HSE predicts that ordered PbSi$_{0.25}$Ge$_{0.75}$ (space group P3m1) has a bulk elastic modulus of 44 GPa. rVV10 gives ThOHCl (space group R$\bar{3}$m) a bulk elastic modulus of 51 GPa. r²SCAN predicts that PdGa$_{2}$ (space group Fm$\bar{3}$m) has a bulk elastic modulus of 111 GPa. GGA-PBEsol predicts that Ti$_{2}$CoAl$_{8}$ (space group P4/mmm) has a bulk elastic modulus of 117 GPa. MACE-MPA-0 (machine-learned potential) predicts that Mg$_{2}$HgZnS$_{4}$ (space group I$\bar{4}$2m) has a bulk elastic modulus of 58 GPa. GGA-PBEsol gives Cd$_{2}$HgSeTe$_{2}$ (space group P3m1) a bulk elastic modulus of 44 GPa. GGA-PBEsol predicts that Sc$_{2}$RhZn (space group P4/mmm) has a bulk elastic modulus of 108 GPa. PET-OMAD-S (machine-learned potential) gives ordered Hf$_{0.5}$Zr$_{1.5}$P (space group I4mm) a bulk elastic modulus of 142 GPa.